* CaRhCoP2 [I-4m2], (100) surface, 3.9 Å film: HSE (remark: doubtful: it includes the strain energy of another functional's geometry) surface energy 1.35 J/m²
* Ni3P [Cmcm], (001) surface, 6.6 Å film: GGA-PBEsol surface energy 2.25 J/m²
* FeP4 [C2221], (010) surface, 10.1 Å film: DFT-LDA work function 4.73 eV
* Ga2Al2NP3 [P1]: r²SCAN computed widest gap near the Fermi level 0.691 eV, computed gap between filled and empty levels 0.691 eV
* (11-20)-oriented In4AlN2As3 surface [R3m], 7.8 Å film: HSE12 computed band gap 1.23 eV
* In6GaB3P4As6 [C2]: r²SCAN computed band gap 0.22 eV
* Sc4AsTe3 [I4/mmm], I substituting for Te (site 1 of 2), 1 in 12: r²SCAN density of states within about 0.4 eV of the Fermi level 0.632 states/eV per atom
* In4GaP4As [Imm2], (100) surface, 4.1 Å film: r2SCAN+D3(BJ) electron affinity 3.82 eV